triclinic Hg3V2O6 in #2, carriers: holes | HSE06 | hole mass in HSE06, in the lightest direction: 0.31 mₑ | hole mass in HSE06, in the heaviest direction: 41.02 mₑ | assured density-of-states mass of the holes in HSE06: 3.06 mₑ | complexity factor of the holes in HSE06: 7.7 | assured complexity factor of the holes in HSE06: 7.7 | least vertical distance from the holes' band to the next, near its edge, in HSE06: 1.63 eV
orthorhombic SrPb2SeS2 in #71, carriers: holes | HSE06 | hole mass in HSE06, in the lightest direction: 0.24 mₑ | hole mass in HSE06, in the heaviest direction: 0.39 mₑ | assured density-of-states mass of the holes in HSE06: 0.41 mₑ | complexity factor of the holes in HSE06: 3.0 | assured complexity factor of the holes in HSE06: 1.8 | least vertical distance from the holes' band to the next, near its edge, in HSE06: 0.88 eV
tetragonal K5Na2Mg7H8F13 in #115, carriers: holes | HSE06 | hole mass in HSE06, in the lightest direction: 0.76 mₑ | assured density-of-states mass of the holes in HSE06: 1.10 mₑ | complexity factor of the holes in HSE06: 1.0 | assured complexity factor of the holes in HSE06: 1.0 | least vertical distance from the holes' band to the next, near its edge, in HSE06: 2.03 eV
orthorhombic Si16BC14N in #25, carriers: holes | HSE06 | hole mass in HSE06, in the lightest direction: 0.25 mₑ | assured density-of-states mass of the holes in HSE06: 1.51 mₑ | complexity factor of the holes in HSE06: 6.9 | assured complexity factor of the holes in HSE06: 4.1 | least vertical distance from the holes' band to the next, near its edge, in HSE06: 0.38 eV